Al2AsP (P21/m) / PET-OMAD-S (machine-learned potential) / K_0 67 GPa
La2 O8 Sb1 Ta1 (#8) / SevenNet-0 (machine-learned potential) / K_0 122 GPa
SiGeC2 (P-4m2) / LDA / K_0 217 GPa
In3GaSb4 (P-43m) / MACE-MPA-0 (machine-learned potential) / K_0 43 GPa
ordered In₀.₅Al₀.₂₅Ga₀.₂₅Sb (#6) / LDA / K_0 49 GPa
ordered In₀.₆Ga₀.₄As₀.₆Sb₀.₄ (#160) / PET-OMat-S+D3(BJ) (machine-learned potential) / K_0 51 GPa
Fe6Ni2AsP3 (Pm) / MACE-MPA-0 (machine-learned potential) / K_0 140 GPa
Cl1 I5 Mg3 (#157) / rev-vdW-DF2 / K_0 17 GPa
Ge1 La1 Nb1 O8 Si1 (#119) / PBEsol / K_0 171 GPa
Ag3 Al4 (#139) / EAM (force field) / K_0 91 GPa
LiSbTe2 (P-421m) / SevenNet-0 (machine-learned potential) (remark: doubtful: it relaxed to a cell whose proportions differ from the given one's by over 8%) / K_0 22 GPa
Zn2SeTe (P3m1) / LDA / K_0 61 GPa